First-principles data

compound; system; functional; remark; result
wurtzite AlN with 8.33% La on the cation sublattice; -3% biaxially strained (0001) film, disorder represented by a single Al44La4N48 SQS, concerted polarization flip through the flat-layered hexagonal structure; r2SCAN+rVV10; -; "saddle-point volume per cation site 22.45 Å^3; axial ratio c/a of the saddle-point configuration 1.767; calculated electronic band gap (at the transition state) 2.59 eV"
Y-doped zinc-blende Al0.83Sc0.17N (8.33% of cations replaced); cell and ions relaxed to zero stress, single Al36Sc8Y4N48 SQS cell; r2SCAN+rVV10; -; crystal volume per cation-sublattice site 23.08 Å^3
zinc blende AlN with Sc on 4.17% of the cation sites; stress-free, one quasi-random Al46Sc2N48 cell; r2SCAN+rVV10; -; crystal volume per cation-sublattice site 21.10 Å^3
wurtzite AlN with 16.7% Ga on the cation sublattice; cell and ions relaxed to zero stress, single Al40Ga8N48 SQS cell; r2SCAN+rVV10; -; "crystal volume per cation-sublattice site 21.06 Å^3; c/a ratio 1.609; mean wurtzite internal parameter u 0.3804"
gadolinium and niobium co-doped tetragonal-phase ZrO2 (P42/nmc), at 6.25% and 6.25% of cation sites, respectively; cell and ions relaxed to zero stress, single Zr28Gd2Nb2O64 SQS cell; r2SCAN+rVV10; -; crystal volume per cation-sublattice site 33.89 Å^3
antipolar orthorhombic (Pbca) ZrO2 with Y on 6.25% of the cation sites and compensating vacancies on 1.56% of the O sites; clamped to the polar phase's (001) plane at +1% biaxial strain, in its own lowest orientation, one quasi-random Zr30Y2O63 cell; r2SCAN+rVV10; -; "crystal volume per cation-sublattice site 34.28 Å^3; (σxx + σyy)/2 with z along the plane normal, tensile positive 2.9 GPa"
polar o-Hf0.5Zr0.5O2 (Pca2_1) with a cation sublattice that is 12.5% Nb and 3.12% vacant, the vacancies compensating the Nb; cell relaxed to zero stress, single Zr14Hf13Nb4O64 SQS, all units switched together via the tetragonal structure; r2SCAN+rVV10; the tetragonal structure is no minimum here, so the path may pass by others; "saddle-point volume per cation site 33.61 Å^3; calculated electronic band gap (at the transition state) 3.51 eV"
wurtzite AlN co-doped with Sr (4.17% of cation sites) and Zr (4.17% of cation sites); cell and ions relaxed to zero stress, single Al44Sr2Zr2N48 SQS cell; r2SCAN+rVV10; -; "crystal volume per cation-sublattice site 21.76 Å^3; c/a ratio 1.589; mean wurtzite internal parameter u 0.3842"
Gd-substituted polar orthorhombic HfO2 with Gd on 6.25% of cation sites and 1.56% of the O sites vacant to compensate it; (001) layer biaxially strained by -3%, one Hf30Gd2O63 quasirandom cell, no configurational averaging; r2SCAN+rVV10; -; "crystal volume per cation-sublattice site 32.24 Å^3; mean polar off-site displacement of the anion sublattice from fluorite 0.293 Å; (σxx + σyy)/2 with z along the plane normal, tensile positive -15.2 GPa"
wurtzite-type Al0.67Sc0.33N doped with beryllium on 4.17% of the cation sites and oxygen on 4.17% of the anion sites; unstressed, one Al30Sc16Be2N46O2 SQS, +P to −P along the lowest unconstrained path located, 48 f.u. switched; r2SCAN+rVV10; -; "saddle-point volume per cation site 23.17 Å^3; axial ratio c/a of the saddle-point configuration 1.519; calculated electronic band gap (at the transition state) 3.31 eV"
HfO2 with the monoclinic P21/c structure, Ca acceptors on 3.12% of the cation sublattice, O-site vacancies (1.56%) providing charge compensation; in-plane lattice fixed to the polar phase's (111) plane at -1% biaxial strain, most stable orientation of this phase, one Hf31CaO63 special quasirandom structure; r2SCAN+rVV10; the monoclinic phase is strongly distorted; "crystal volume per cation-sublattice site 34.61 Å^3; (σxx + σyy)/2 with z along the plane normal, tensile positive -0.3 GPa"
polar orthorhombic (Pca21) ZrO2 with Ce on 6.25% of the cation sites; (001) film, equibiaxial strain -1%, one SQS realization (Zr30Ce2O64), lowest unconstrained path found for polarization switching in 32 f.u.; r2SCAN+rVV10; -; "saddle-point volume per cation site 33.97 Å^3; calculated electronic band gap (at the transition state) 2.58 eV"
Mg-substituted polar orthorhombic Hf0.5Zr0.5O2 with Mg on 3.12% of cation sites and 1.56% of the O sites vacant to compensate it; (111) layer biaxially strained by -2%, one Zr16Hf15MgO63 quasirandom cell, no configurational averaging; r2SCAN+rVV10; -; "crystal volume per cation-sublattice site 32.80 Å^3; mean polar off-site displacement of the anion sublattice from fluorite 0.282 Å; (σxx + σyy)/2 with z along the plane normal, tensile positive -7.8 GPa"
In-substituted polar orthorhombic HfO2 with In on 6.25% of cation sites and 1.56% of the O sites vacant to compensate it; (111) layer biaxially strained by 0%, one Hf30In2O63 quasirandom cell, no configurational averaging; r2SCAN+rVV10; -; "crystal volume per cation-sublattice site 33.31 Å^3; mean polar off-site displacement of the anion sublattice from fluorite 0.268 Å; (σxx + σyy)/2 with z along the plane normal, tensile positive 0.2 GPa"
wurtzite AlN with 33.3% Sc on the cation sublattice; (0001) layer biaxially strained by +3%, one Al32Sc16N48 quasirandom cell, no configurational averaging; r2SCAN+rVV10; -; "crystal volume per cation-sublattice site 23.32 Å^3; c/a ratio 1.420; mean wurtzite internal parameter u 0.4169; (σxx + σyy)/2 with z along the plane normal, tensile positive 7.2 GPa"
polar Pca2₁ ZrO2 with cation-site fractions of 6.25% Y and 6.25% Ta; (001) epitaxial film, biaxial strain of 0%, alloy modelled by one Zr28Y2Ta2O64 SQS, spatially uniform switching by oxygen transit through the metal planes, via Pbcm; r2SCAN+rVV10; -; "saddle-point volume per cation site 33.25 Å^3; calculated electronic band gap (at the transition state) 4.22 eV"
wurtzite AlN with Gd on 8.33% of the cation sites; (0001) film at -2% biaxial strain, one quasi-random Al44Gd4N48 cell, lowest unconstrained path found for polarization reversal in 48 formula units; r2SCAN+rVV10; 4f levels left out; "saddle-point volume per cation site 21.66 Å^3; axial ratio c/a of the saddle-point configuration 1.671; calculated electronic band gap (at the transition state) 3.75 eV"
rs-Al0.67Sc0.33N doped with 6.25 cat.% Zn and compensated by V_N on 2.08% of the N sites; cell and ions relaxed to zero stress, single Al29Sc16Zn3N47 SQS cell; r2SCAN+rVV10; -; crystal volume per cation-sublattice site 18.94 Å^3
wurtzite GaN with 50% Y on the cation sublattice; unstressed, one Ga24Y24N48 SQS, +P to −P along the lowest unconstrained path located, 48 f.u. switched; r2SCAN+rVV10; -; "saddle-point volume per cation site 28.81 Å^3; axial ratio c/a of the saddle-point configuration 1.441; calculated electronic band gap (at the transition state) 1.99 eV"
ZrO2 (Pca2₁); film orientation (111), +3% biaxial strain, lowest unconstrained path located for switching 32 formula units; r2SCAN+rVV10; -; "saddle-point volume per cation site 34.70 Å^3; calculated electronic band gap (at the transition state) 4.60 eV"
antipolar orthorhombic (Pbca) Hf0.5Zr0.5O2 doped with 6.25 cat.% Gd, charge-compensated by oxygen vacancies on 1.56% of the O sites; in-plane lattice fixed to the polar phase's (001) plane at 0% biaxial strain, most stable orientation of this phase, one Hf15Zr15Gd2O63 special quasirandom structure; r2SCAN+rVV10; -; "crystal volume per cation-sublattice site 33.87 Å^3; (σxx + σyy)/2 with z along the plane normal, tensile positive 1.6 GPa"
AlN constrained to the flat-layered hexagonal structure with Sc (50% of total cations) progressively filling consecutive cation layers stacked along [0001]; no applied stress or strain, modeled with an Al24Sc24N48 cell; r2SCAN+rVV10; -; "crystal volume per cation-sublattice site 23.20 Å^3; c/a ratio 1.193"
Gd-doped layered hexagonal AlN (16.7% of cation sites, layers held flat); lattice-matched in plane to wurtzite (0001), biaxially strained by 0%, one SQS supercell (Al40Gd8N48); r2SCAN+rVV10; -; "crystal volume per cation-sublattice site 21.50 Å^3; c/a ratio 1.477; (σxx + σyy)/2 with z along the plane normal, tensile positive -23.4 GPa"
Pca21-phase ZrO2 doped with 3.12% La and 3.12% Ga (cation-site basis) and containing 1.56% compensating O vacancies (O-site basis); unstressed, one Zr30LaGaO63 SQS, +P to −P along the lowest unconstrained path located, 32 f.u. switched; r2SCAN+rVV10; -; "saddle-point volume per cation site 34.28 Å^3; calculated electronic band gap (at the transition state) 4.05 eV"
wurtzite AlN with 33.3% Ga on the cation sublattice; unstressed, one Al32Ga16N48 SQS, +P to −P along the lowest unconstrained path located, 48 f.u. switched; r2SCAN+rVV10; -; "saddle-point volume per cation site 21.84 Å^3; axial ratio c/a of the saddle-point configuration 1.633; calculated electronic band gap (at the transition state) 3.58 eV"
monoclinic (P21/c) ZrO2 with Mg on 3.12% of the cation sites and compensating vacancies on 1.56% of the O sites; clamped to the polar phase's (111) plane at -1% biaxial strain, in its own lowest orientation, one quasi-random Zr31MgO63 cell; r2SCAN+rVV10; the monoclinic phase is strongly distorted; "crystal volume per cation-sublattice site 34.95 Å^3; (σxx + σyy)/2 with z along the plane normal, tensile positive 1.0 GPa"
polar orthorhombic (Pca21) ZrO2 with Ce on 12.5% of the cation sites, with the dopants filling adjacent cation planes in turn, normal to the polar phase's a axis; stress-free, Zr28Ce4O64 cell, lowest unconstrained path found for polarization reversal in 32 formula units; r2SCAN+rVV10; -; "saddle-point volume per cation site 34.77 Å^3; calculated electronic band gap (at the transition state) 2.46 eV"
antipolar orthorhombic (Pbca) Hf0.5Zr0.5O2 doped with 6.25 cat.% Al, charge-compensated by oxygen vacancies on 1.56% of the O sites; in-plane lattice fixed to the polar phase's (111) plane at 0% biaxial strain, most stable orientation of this phase, one Hf15Zr15Al2O63 special quasirandom structure; r2SCAN+rVV10; -; "crystal volume per cation-sublattice site 32.93 Å^3; (σxx + σyy)/2 with z along the plane normal, tensile positive 0.0 GPa"
Sr-substituted polar orthorhombic ZrO2 with Sr on 3.12% of cation sites and 1.56% of the O sites vacant to compensate it; (001) film with εxx = εyy = -2% in the film plane, one Zr31SrO63 SQS supercell, all polar units switched together via the tetragonal phase; r2SCAN+rVV10; -; "saddle-point volume per cation site 33.26 Å^3; calculated electronic band gap (at the transition state) 4.16 eV"
wurtzite GaN with 8.33% La on the cation sublattice; cell and ions relaxed to zero stress, single Ga44La4N48 SQS cell; r2SCAN+rVV10; -; "crystal volume per cation-sublattice site 23.98 Å^3; c/a ratio 1.616; mean wurtzite internal parameter u 0.3787"
Al-substituted polar orthorhombic HfO2 with Al on 6.25% of cation sites and 1.56% of the O sites vacant to compensate it; (111)-oriented film at 0% epitaxial strain, biaxial, one Hf30Al2O63 special quasirandom structure, uniform switching in which polar layers become spacers and vice versa; r2SCAN+rVV10; another path to the same state is lower; "saddle-point volume per cation site 34.21 Å^3; calculated electronic band gap (at the transition state) 4.27 eV"
Sc-substituted polar orthorhombic Hf0.5Zr0.5O2 with Sc on 12.5% of cation sites and 3.12% of the O sites vacant to compensate it; (001) layer biaxially strained by -2%, one Hf14Zr14Sc4O62 quasirandom cell, no configurational averaging; r2SCAN+rVV10; the polar phase is strongly distorted; "crystal volume per cation-sublattice site 32.49 Å^3; mean polar off-site displacement of the anion sublattice from fluorite 0.207 Å; (σxx + σyy)/2 with z along the plane normal, tensile positive -9.4 GPa"